BiSbSe<sub>3</sub>, freestanding sheet by SCAN -> E<sub>vac</sub> − E<sub>CBM</sub> 5.12 eV
tetragonal Cr<sub>2</sub>ZnO<sub>4</sub> (I4<sub>1</sub>/amd), F<sub>O</sub>, 1 in 16 by DFT-r2SCAN -> M<sub>tot</sub> per cell 0.977 Bohr magnetons, maximum spin magnetic moment on a single atom 2.685 Bohr magnetons
monoclinic GaInSc<sub>2</sub>Si<sub>4</sub>O<sub>14</sub> (C2) by DFT-r2SCAN (remark: doubtful: it includes the strain energy of another functional's geometry) -> ΔH<sub>mix</sub> relative to ScInSi<sub>2</sub>O<sub>7</sub> (C2) and ScGaSi<sub>2</sub>O<sub>7</sub> (C2) 7.759 meV per atom
(11-20) trigonal ordered In<sub>0.25</sub>Al<sub>0.75</sub>N surface (P3m1), 6.4 Å film by DFT (LDA) -> calculated minimum direct energy gap 1.526 eV
hexagonal NbZrN<sub>2</sub> (P-6m2), O<sub>N</sub>, 1 in 18 by DFT-r2SCAN -> density of states within about 0.4 eV of the Fermi energy 0.370 states/eV per atom
hexagonal Na<sub>2</sub>NBr (P-6m2), C<sub>N</sub>, 1 in 8 by DFT-PBEsol -> substitutional energy 0.10 eV
tetragonal Ga<sub>3</sub>Ir (P4<sub>2</sub>/mnm) by SCAN -> cell volume per atom 17.1 Å³ per atom
(010) TiO<sub>2</sub>-II surface, 11.0 Å film by DFT-HSE06 -> ionisation energy 8.13 eV [lab value: TiO2 (anatase, I41/amd): ionisation energy = 7.3 eV (valence band maximum relative to vacuum)]
monoclinic BiSbSeTe<sub>2</sub> (P2/m), freestanding sheet, 2 layers by DFT-HSE06 -> calculated minimum direct energy gap 0.753 eV
orthorhombic Al<sub>2</sub>PbO<sub>4</sub> (Ama2), Ge<sub>Al</sub>, 1 in 12 by DFT-PBEsol -> substitutional energy 5.13 eV
HfTiO4 (I41md), (110) surface, 9.4 Å film by DFT-HSE06 -> ionisation energy 8.68 eV
(11-20) ferroelectric TaLiO<sub>3</sub> surface, 7.7 Å film by DFT-PBE -> calculated energy band gap 3.13 eV [lab value: bulk TaLiO3 (R3c): band gap = 4.7 eV]
monoclinic TiZrLaNaO<sub>6</sub> (P2/m) by DFT-r2SCAN -> cell volume per atom 12.6 Å³ per atom
(010) orthorhombic NbTa<sub>2</sub>N<sub>3</sub> surface (Ima2), 8.9 Å film by DFT (LDA) -> electron work function 4.78 eV
zinc-blende InSb (F-43m), neutral Sb interstitial, 32-atom cell by DFT (LDA) -> calculated energy of the lowest unoccupied state relative to the highest occupied state 0.000 eV, calculated largest gap near E<sub>F</sub> 0.205 eV [lab value: undoped InSb (zincblende, F-43m): band gap = 0.18 eV (298 K)]
(0001) hexagonal Sn<sub>3</sub>Ba surface (P6<sub>3</sub>/mmc), 10.8 Å film by DFT-PBEsol -> surface energy γ 0.41 J m⁻²